At the r2SCAN level, a Zn atom (neighbours O at 1.92, 1.92, 1.99 and 2.08 Å; nearest metal Ga at 3.04 Å; 3.24 Å from the defect) at interstitial H (charge 0; as H on metal; nearest metals Zn at 1.6 Å, In at 2.1 Å, Zn at 3.2 Å, In at 3.5 Å and Ga at 3.6 Å) in reduced-density amorphous InGaZnO4 (ρ = 4.75 g cm⁻³) (remark: a learned potential made the glass; the structure isn't a minimum in HSE06; the isotropic part lacks core polarization; this form is never the stable one in HSE06) shows a contact hyperfine coupling to the Zn-67 nucleus of -7.0 MHz, a ⁶⁷Zn hyperfine principal value (smallest in magnitude) of -5.1 MHz, a ⁶⁷Zn hyperfine coupling Ayy (intermediate-magnitude principal value) of -6.2 MHz and a principal ⁶⁷Zn HFCC (largest in magnitude) of -9.9 MHz. According to r2SCAN+rVV10, single H atom adsorbed on an a-SiO2 slab bearing 4.1 OH per square nanometre (adsorbate loading of 0.69 per nm²) (remark: one small patch, and a learned potential made the glass; the surface is metastable, as it has a lower form) has a sum of the net atomic Bader charges over the adsorbate of 0.01 e, a vacuum level shift ΔE_vac due to adsorption of 0.00 eV and an absolute Hirshfeld spin moment of the adsorbate of 0.87 Bohr magnetons. According to rev-vdW-DF2 with spin-orbit coupling, a 3-layer stack of InSe in AbbA BccB CbbC stacking (stacking order: bottom → top, anions: uppercase) (remark: not checked against measurements) has a contribution of layer 2 from the bottom to the conduction band minimum of 36 % and a contribution of layer 3 from the bottom to the conduction band minimum of 32 %. According to r2SCAN, ruthenium aluminide (RuAl) (Pm-3m) (shear plane (110), shear direction [1-11], remaining stresses zero) (remark: past the first instability in r2SCAN) has a lowest phonon frequency at 21% shear strain (small-supercell wavevectors, translational modes excluded, negative if imaginary) of -2.17 THz and a lowest phonon frequency at 24.5% shear strain (small-supercell wavevectors, translational modes excluded, negative if imaginary) of -3.61 THz. According to r2SCAN+rVV10, the reaction Si-O + HBr → Si-Br + H-O of one molecule with one Si-O bond in a-Si2N2O (attack at the Si of one SiO1N3 unit, 1.64 Å bond taken as typical, leaving O shared by 2 Si with a bridging angle of 126°) (remark: not checked against measurements; a learned potential made the glass) has an encounter complex energy relative to the infinitely separated molecule and glass of 0.25 eV. According to r2SCAN-D4//ωB97X-D3(BJ), the polar dissociation of an isolated WF4(NH2) molecule to WF3(NH2)⁺ and F⁻ by electron impact (remark: not checked against measurements) has a thermodynamic energy threshold E_thr at 0 K of 9.78 eV. According to r2SCAN, Al on In's site next to C on O's site in bixbyite In2O3 (Ia-3) (charge +2, C1 symmetry, local vibrational mode: the 3rd highest of 7) (remark: its lab check passed, but had no case like this; the structure may be metastable in r2SCAN) has a harmonic vibrational wavenumber of 814 cm-1 and a harmonic wavenumber ν̃ with the defect's carbon-12 atom replaced by carbon-13 of 808 cm-1. According to ωB97M-V//ωB97X-D3(BJ), the gas-phase dissociation GaMe2(SMe)⁻ → GaMe(SMe)⁻ + CH3 (remark: not checked against measurements) has an energy change on dissociation at 0 K of 1.66 eV.